Y3Cu2Al9 in Immm, orthorhombic / DFT (r2SCAN) / mean atomic volume: 18.3 Å³ per atom